Computed values

Calculations on the reaction Co(EtCp)* → Co* + (EtCp)* on Al/Co-terminated CoAl(110) with harmonic transition-state theory on RPBE//rev-vdW-DF2 (remark: may include the slab's own magnetism; the program warned about an electronic state; DFT didn't follow the whole path) yield a log₁₀(k_−1/s⁻¹), reverse step, per site with θ = 1 for each reacting adsorbate, T = 300 °C of 5.7.

Calculations on the reaction step from Al(CH3)3Cl* and WOCl3* to Al(CH3)2Cl* and WO(CH3)Cl3* on the W(110) facet with harmonic transition-state theory on RPBE//rev-vdW-DF2 (remark: the barrier may be far too high, as the path may not begin at the reactant's lowest pose; only an estimate, as no saddle converged; further bonds break past the saddle) yield a log₁₀(k_−1/s⁻¹), reverse step, per site with θ = 1 for each reacting adsorbate, T = 300 °C of -4.0.

With harmonic transition-state theory on optB88-vdW//rev-vdW-DF2, we obtain for Ta(NH)I4* + HI* formation from Ta(HI)(NH)I4* on the (10-11) plane of ε-TaN with a terminating N layer (remark: the same calculation in rev-vdW-DF2 missed its lab check on barriers; a reactant or product has no intact minimum; further bonds break past the saddle) a log₁₀(k_−1/s⁻¹), reverse step, per site with θ = 1 for each reacting adsorbate, T = 300 °C of -13.7.

With harmonic transition-state theory on rev-vdW-DF2, we obtain for the reaction SiH2F* → SiHF* + H* on Ru(0001) (remark: this method missed its lab check on barriers; a bond is so stretched that an adsorbate may be little more than its pieces) a log₁₀(k_−1/s⁻¹), reverse step, per site with θ = 1 for each reacting adsorbate, T = 300 °C of 11.3.

With harmonic transition-state theory on optB88-vdW//rev-vdW-DF2, we obtain for Ti(NH3)Br4* → TiBr4* + NH3* on N/Ti-terminated TiN(100) (remark: the same calculation in rev-vdW-DF2 missed its lab check on barriers; a lower minimum than the products' lies just after the saddle; only an estimate, as no saddle converged) a log₁₀(k_−1/s⁻¹), reverse step, per site with θ = 1 for each reacting adsorbate, T = 300 °C of 8.1.

With harmonic transition-state theory on optB88-vdW//rev-vdW-DF2, we obtain for the surface reaction SiI(ads) + H(ads) → HI(ads) + Si(ads) on Ni-terminated δ-Ni2Si(100) (lattice parameters b < a < c) (remark: the same calculation in rev-vdW-DF2 missed its lab check on barriers; the surface itself rearranges; a lower path, on which other bonds change too, may exist) a log₁₀(k_−1/s⁻¹), reverse step, per site with θ = 1 for each reacting adsorbate, T = 300 °C of 9.8.

Calculations on the reaction NH3* + O* → NH2* + OH* on Co/Si-terminated CoSi(100) with harmonic transition-state theory on rev-vdW-DF2 (remark: this method missed its lab check on barriers) yield a log₁₀(k_−1/s⁻¹), reverse step, per site with θ = 1 for each reacting adsorbate, T = 300 °C of 5.4.

With harmonic transition-state theory on optB88-vdW//rev-vdW-DF2, we obtain for the reaction Si3H8* → SiH3SiHSiH3* + H* on Ru/Si-terminated CsCl-type RuSi(110) precovered with 1.2 dmbd per nm² (1.7 nm² cell, dmbd: 2,3-dimethylbutadiene) (remark: the same calculation in rev-vdW-DF2 missed its lab check on clean surfaces' barriers; a bond is so stretched that an adsorbate may be little more than its pieces; an adsorbed state may be short-lived; the surface itself rearranges) a log₁₀(k_−1/s⁻¹), reverse step, per site with θ = 1 for each reacting adsorbate, T = 300 °C of 11.4.

With harmonic transition-state theory on RPBE//rev-vdW-DF2, we obtain for the H-elimination step cyclo[CH2CH2CH2CH2CH2CH2]* → cyclo[CH2CH2CH2CH2CH2CH]* + H* on an Mo(111) slab a log₁₀(k_−1/s⁻¹), reverse step, per site with θ = 1 for each reacting adsorbate, T = 300 °C of 7.0 and a common logarithm of the reaction probability per molecule striking the surface from the gas at 300 °C of -11.1.

With harmonic transition-state theory on RPBE//rev-vdW-DF2, we obtain for dissociation of adsorbed CH3CHCHC into CH3CCHC* and H* on Al-terminated θ-CuAl2(001) (remark: the surface itself rearranges) a log₁₀(k_−1/s⁻¹), reverse step, per site with θ = 1 for each reacting adsorbate, T = 300 °C of 4.5.

Calculations on loss of a C atom from CHCC* to the Al/Sc-terminated Al3Sc(111) surface, leaving CHC* + C* with harmonic transition-state theory on rev-vdW-DF2 (remark: this method missed its lab check on barriers; an adsorbed atom has sunk below the surface; a much lower path may exist) yield a log₁₀(k_−1/s⁻¹), reverse step, per site with θ = 1 for each reacting adsorbate, T = 300 °C of 3.1.

Calculations on the reaction Al(CH3)3* + RhCl3* → Al(CH3)3Cl* + RhCl2* on the Al/Rh-terminated RhAl(110) surface with harmonic transition-state theory on RPBE//rev-vdW-DF2 (remark: a pose with a barely broken bond is lower; close to its periodic image, so may depend on the cell's size; further bonds break past the saddle) yield a log₁₀(k_−1/s⁻¹), reverse step, per site with θ = 1 for each reacting adsorbate, T = 300 °C of 5.7.

With harmonic transition-state theory on r2SCAN+rVV10//rev-vdW-DF2, we obtain for the elementary step *SiH2I2 → *SiH2I + *I on the Si/Ti-terminated (131) facet of TiSi2 (C54 structure, a < b < c) (remark: the same calculation in rev-vdW-DF2 missed its lab check on barriers; it probably has a faster way to split) a log₁₀(k_−1/s⁻¹), reverse step, per site with θ = 1 for each reacting adsorbate, T = 300 °C of 1.9 and a common logarithm of the reaction probability per molecule striking the surface from the gas at 300 °C of 0.0.

With harmonic transition-state theory on r2SCAN+rVV10//rev-vdW-DF2, we obtain for the reaction CH2NH2* → CH2* + NH2* on Si-terminated hexagonal MoSi2(10-11) (remark: the same calculation in rev-vdW-DF2 missed its lab check on barriers) a log₁₀(k_−1/s⁻¹), reverse step, per site with θ = 1 for each reacting adsorbate, T = 300 °C of -8.4.

With harmonic transition-state theory on RPBE//rev-vdW-DF2, we obtain for scission of surface-bound RhH(PF3)3 into surface-bound RhH(PF3)2 and PF3 on Rh(111) (remark: a bond is so stretched that an adsorbate may be little more than its pieces; a ligand is bound by another atom than usual; no saddle was found on the path) a log₁₀(k_−1/s⁻¹), reverse step, per site with θ = 1 for each reacting adsorbate, T = 300 °C of 7.5.

Calculations on the reaction cyclo[CH2CH2CH2CH2CHCH]* → cyclo[CH2CH2CH2CHCHCH]* + H* on Cu(111) with harmonic transition-state theory on RPBE//rev-vdW-DF2 yield a log₁₀(k_−1/s⁻¹), reverse step, per site with θ = 1 for each reacting adsorbate, T = 300 °C of 8.9 and a common logarithm of the reaction probability per molecule striking the surface from the gas at 300 °C of -19.0.